Simulation summary

At the rev-vdW-DF2 level, ZrSn2PtS8 [P3m1] (+3% uniaxial strain along [1-100]) shows a mean atomic volume of 21.9 Å³/atom.

At the HLE17 level, BeTe [F-43m] (-0.8% biaxial strain in the (111) plane) shows a CBM effective mass of 0.41 m0.

At the GW (G₀W₀@r2SCAN) level, ZnAuI3 [#12] (remark: doubtful: the cell's symmetry or starting geometry may have kept it from a lower structure) shows a calculated direct gap Eg,dir of 2.246 eV and a median of the optical transition energies of 6.682 eV.

At the HSE06 hybrid DFT level, γ-PbCsI3 [#62] (-0.75% biaxial strain in the (001) plane) shows a longest Cs–neighbour distance in the first coordination sphere of 4.381 Å.

According to AM05, ordered Sc0.25Al0.75N [#215] has a calculated direct gap Eg,dir of 3.639 eV.

At the MGGAC level, AlIn4P4Sb [#44] (remark: doubtful) shows a hole eff. mass (directional harmonic avg.) of 0.293 m0.

At the SCAN level, Cd2AgCu3Si2Te8 [#5] (remark: doubtful: it includes the strain energy of another functional's geometry) shows a formation enthalpy of -0.18 eV atom⁻¹.

According to PET-OMAD-S (machine-learned potential), ZrSrSe3 [#62] has a mean atomic volume of 24.9 Å³/atom.

At the r2SCAN meta-GGA level, Co2SnSeS2 [#12] shows an average distance from the Co site to the atoms in its nearest-neighbour shell of 2.277 Å.

At the r2SCAN meta-GGA level, InPdCaGe [#160] shows a density of states within about 0.2 eV of the Fermi energy of 0.408 states/eV per atom and a mean carrier speed at the Fermi energy of 6.729 10⁵ m/s.

According to HISS, Sc2C [#164] (at 4 GPa) has a mean atomic volume of 17.2 Å³/atom.

At the DFT (PBEsol) level, SnInSb [#216] shows a mean atomic volume of 30.1 Å³/atom.

At the DFT (PBEsol) level, anti-CdCl2-type Cs2O [#166] (+3% biaxial strain in the (0001) plane, other dimensions held) shows a static relative permittivity of 11.9.

According to r2SCAN meta-GGA, TiRu3Al5 [Imm2] (at 2.5 GPa) has a longest Ti–neighbour distance in the first coordination sphere of 2.967 Å and a ΔV/V of -1.746 %.

At the SevenNet-0 (machine-learned potential) level, TlRhCrO6 [P312] shows a C11 of 147.0 GPa, a C12 of 117.4 GPa, a C13 of 54.79 GPa, a C33 of 69.08 GPa and a C44 of 3.01 GPa.

At the r2SCAN+D3(BJ) level, C8H6BrN3O2 [#2] (+1.2% biaxial strain in the (001) plane) shows a hole eff. mass (directional harmonic avg.) of 2.436 m0, a strain energy of 0.236 meV atom⁻¹ and a mean in-plane stress (negative in compression) of 0.322 GPa.